crystal & space group & functional & remark & effective mass of electrons [m₀] \\
\hline
Ba2NaAuO4 & P4/mmm & SCAN+rVV10 & doubtful & 0.72 \\
tetragonal K2 Na2 Se1 Te1 & P4mm & MGGAC & - & 0.30 \\
cubic Cs1 Rb1 Se1 Zn1 & F-43m & WC & - & 0.29 \\
tetragonal Li4 Rb4 Se3 Te1 & I4mm & DFT (PBEsol) & - & 0.25 \\
rhombohedral Al1 Cs3 H3 Sb3 Sc2 & R3 & MS1 & doubtful & 1.27 \\
Cu2SiS2Te & Imm2 & DFT-LDA & - & 0.27 \\
orthorhombic Cl1 I2 Li3 & Imm2 & DFT-LDA & - & 0.38 \\
monoclinic Ag2 Ba2 La2 S5 Se1 & Cm & WC & - & 0.47 \\